First-principles data

| Formula | System | Theory | Remark | Ge 3d5/2 core-level binding energy (CLBE, from the surface's pre-adsorption vacuum level, aligned to one measured peak) [eV] | Ge 3d5/2 BE shift from the substrate signal [eV] |
|---|---|---|---|---|---|
| Ge(100)-(2×1), with one OH and one H on each dimer, and every OH on the same side of the row | surface Ge atom (bonded to 3 Ge, and to C of the adsorbate; 1.5 Å below the adsorbate-free surface's top heavy atom) beside reacted ZnEt2 (split into C2H6OZn (with OH from the slab, on O) and C2H5 (on Ge)), coverage 0.78 per nm² | HSE06 ΔSCF on r2SCAN+rVV10 geometries | its lab check passed, but had no case like this; a 3p hole stands in for the 3d one; other products may be lower | 34.03 | 0.08 |